## intermetallic Mg$_{5}$Ag$_{2}$Zn in Pbam, no. 55, neutral vacancy on the Ag sublattice, 32-atom host supercell, chemical potentials taken from the elemental phases
DFT (r2SCAN) results
formation energy: 0.79 eV

## intermetallic La$_{2}$Pt$_{3}$Zn$_{4}$In in P$\bar{4}$m2, no. 115, neutral In antisite on the La site, 30-atom host supercell, chemical potentials taken from the elemental phases
r2SCAN+D3(BJ)-ATM results
remark: doubtful: it includes the strain energy of another functional's geometry
formation energy: 2.52 eV

## Al$_{3}$PAs$_{2}$ in P6$_{3}$mc, no. 186, Ge incorporated on the As sublattice (site 1 of 2), substitution level 1/16
r2SCAN+D3(BJ)-ATM results
substitution energy: 2.11 eV

## intermetallic Ag$_{3}$Cu$_{2}$ in P$\bar{3}$m1, no. 164
DFT-PBEsol results
remark: doubtful
lattice constant a: 4.212 Å
lattice constant c: 5.210 Å
mean distance to the nearest neighbour: 2.570 Å

## niobium cobalt silicide Nb$_{2}$CoSi$_{2}$ in Immm, no. 71
hybrid DFT (HSE06) results
volume: 13.8 Å³ per atom

## thallium chromium selenide TlCr$_{5}$Se$_{8}$ in C2/m, no. 12
DFT-PBEsol results
remark: doubtful: it relaxed to a cell whose proportions differ from the given one's by over 8%
largest spin moment on one atom: 2.901 μB

## cadmium zinc telluride Cd$_{5}$ZnTe$_{6}$ in R3, no. 146
DFT-PBEsol results
calculated widest gap near the Fermi level: 0.763 eV
calculated gap between filled and empty levels: 0.763 eV

## Ra2MnF6 in P-3m1
LMBJ results
largest spin moment on one atom: 4.634 μB

## Pt4CuAl3 in Fmmm
r2SCAN+SOC results
remark: doubtful: it includes the strain energy of another functional's geometry
formation energy: -0.87 eV per atom

## niobium iron silicide Nb$_{5}$Fe$_{4}$Si$_{4}$ in I4/m, no. 87, neutral vacancy on the Si sublattice, 26-atom supercell
hybrid DFT (HSE06) results
density of states within about 0.4 eV of the Fermi level: 0.362 states/eV per atom
spin polarisation near the Fermi level: -1.14 %
net spin moment of the cell: 21.25 μB
largest spin moment on one atom: 3.062 μB

## intermetallic AgCuGa$_{4}$ in P4/mmm, no. 123, (101) slab, thickness t = 3.4 Å
DFT (r2SCAN) results
remark: doubtful
density of states within about 0.2 eV of the Fermi level: 0.430 states/eV per atom

## NaAuTe in P63/mmc, Pb substituting for Au, 1 in 8
PBEsol+D3(BJ) results
calculated gap between filled and empty levels: 0.000 eV

## magnesium nitride Mg$_{3}$N$_{2}$ in Ia$\bar{3}$, no. 206, Ge incorporated on the N sublattice (site 2 of 2), substitution level 1/16
GW (G0W0@r2SCAN) results
remark: doubtful
calculated widest gap near the Fermi level: 1.078 eV
experimental value: undoped Mg3N2 (anti-bixbyite, Ia-3): band gap 2.8 eV

## Na5InO4 in Pmmn, F substituting for O (site 1 of 2), 1 in 16
DFT (r2SCAN) results
substitution energy: -0.60 eV

## hafnium tantalum nitride HfTa$_{3}$N$_{6}$ in P2$_{1}$/m, no. 11, neutral vacancy on the Ta sublattice (site 3 of 3), 40-atom supercell
DFT (r2SCAN) results
density of states within about 0.4 eV of the Fermi level: 0.121 states/eV per atom

## Ga3PAsSb in Cmc21
SevenNet-0 (machine-learned potential) results
remark: without LO-TO splitting
highest zone-center phonon: 318 cm⁻¹